DFT results

LaScAl (P4/nmm)
functional: r2SCAN
free-carrier plasma energy without interband screening: 3.12 eV
smallest principal value of unscreened ħω_p: 1.72 eV
lowest plasmon energy: 12.15 eV
plasmonic quality factor −ε1/ε2 at 633 nm: 0.20
solar absorptance at zero transmittance: 41 %
T_lum (film thickness 10 nm): 26 %

YRhIn2 (Cmcm)
functional: r2SCAN
free-carrier plasma energy without interband screening: 4.42 eV
smallest principal value of unscreened ħω_p: 4.27 eV
lowest plasmon energy: 12.69 eV
plasmonic quality factor −ε1/ε2 at 633 nm: 0.03
solar absorptance at zero transmittance: 43 %
T_lum (film thickness 10 nm): 29 %